Simulation summary

Q: What does hybrid DFT (HSE06) give for C6H9CdCl2N3S [P-1]?
A: The theoretical E_gap is 4.21 eV.

Task: estimate the hybrid DFT (HSE06) result for NaTaTeO6 [P-31c].
Answer: theoretical E_gap 4.22 eV

Q: What does DFT (r2SCAN) give for ZrPd2Al3 [P6/mmm]?
A: The theoretical E_gap is 0.00 eV.

Q: What does hybrid DFT (HSE06) give for ErAc2ScO6 [P2_1/c] (remark: 4f levels left out)?
A: The theoretical E_gap is 6.12 eV.

Q: What does DFT (r2SCAN) give for Ca3Mg9Zn2 [Immm]?
A: The theoretical E_gap is 0.00 eV.

Q: What does hybrid DFT (HSE06) give for C6H2O2F4 [P2_1/c]?
A: The theoretical E_gap is 4.27 eV.

Task: estimate the hybrid DFT (HSE06) result for HgGa2Cl8 [C2/m].
Answer: theoretical E_gap 4.03 eV

Q: What does r2SCAN+rVV10 give for SrPdBi [I4_1md]?
A: The theoretical E_gap is 0.00 eV.

Task: estimate the hybrid DFT (HSE06) result for Ca2IrO4 [I4_1/acd].
Answer: theoretical E_gap 0.97 eV

Task: estimate the hybrid DFT (HSE06) result for In2Ta3Cl9 [C2/m].
Answer: theoretical E_gap 1.67 eV

Task: estimate the hybrid DFT (HSE06) result for radium oxide [Fm-3m].
Answer: theoretical E_gap 3.12 eV

Q: What does hybrid DFT (HSE06) give for Al11O15N [P1]?
A: The theoretical E_gap is 5.96 eV.

Q: What does hybrid DFT (HSE06) give for ordered Hf0.5Ti0.5Si [P2_1/m]?
A: The theoretical E_gap is 0.00 eV.

Q: What does hybrid DFT (HSE06) give for RbMg4Bi2Sb [P4/mmm]?
A: The theoretical E_gap is 1.21 eV.

Q: What does hybrid DFT (HSE06) give for Ce2Y3PuS6 [C2/m]?
A: The theoretical E_gap is 0.00 eV.

Q: What does r2SCAN+rVV10 give for Y4SbTe3 [I4/mmm]?
A: The theoretical E_gap is 0.00 eV.

Q: What does hybrid DFT (HSE06) give for La3NpP2N8 [P-3m1]?
A: The theoretical E_gap is 1.75 eV.

Task: estimate the hybrid DFT (HSE06) result for RbNaS [P4/nmm].
Answer: theoretical E_gap 3.47 eV

Task: estimate the hybrid DFT (HSE06) result for Ra3AsBr3 [Pm-3m].
Answer: theoretical E_gap 1.59 eV

Q: What does hybrid DFT (HSE06) give for RbGeCl5 [Imm2]?
A: The theoretical E_gap is 4.12 eV.

Q: What does hybrid DFT (HSE06) give for LiYOSe [P4/nmm]?
A: The theoretical E_gap is 3.54 eV.

Q: What does hybrid DFT (HSE06) give for ordered ScSb0.75As0.25 [Cmmm]?
A: The theoretical E_gap is 0.00 eV.

Task: estimate the r2SCAN+U result for Li4NiCo3(PO4)4 [Pm].
Answer: theoretical E_gap 3.39 eV

Q: What does DFT (r2SCAN) give for YRh2GaGe [I4mm]?
A: The theoretical E_gap is 0.00 eV.

Task: estimate the r2SCAN+rVV10 result for Fr2SnBi2 [Ibam].
Answer: theoretical E_gap 0.41 eV

Q: What does DFT (r2SCAN) give for Sc3CoCu2 [P4/mmm]?
A: The theoretical E_gap is 0.00 eV.

Task: estimate the hybrid DFT (HSE06) result for Rb2Cr2TiTe6 [C2/m].
Answer: theoretical E_gap 0.47 eV

Q: What does DFT (r2SCAN) give for CrRuIrGa [F-43m]?
A: The theoretical E_gap is 0.08 eV.

Task: estimate the hybrid DFT (HSE06) result for C22H17N [C2].
Answer: theoretical E_gap 3.60 eV

Task: estimate the r2SCAN+rVV10 result for Rb2Ge3P3 [C2/m].
Answer: theoretical E_gap 1.49 eV

Task: estimate the hybrid DFT (HSE06) result for strontium copper tungstate [I4/mmm].
Answer: theoretical E_gap 2.77 eV

Q: What does hybrid DFT (HSE06) give for ordered Cd0.8Zn0.2Se [R3m]?
A: The theoretical E_gap is 1.57 eV.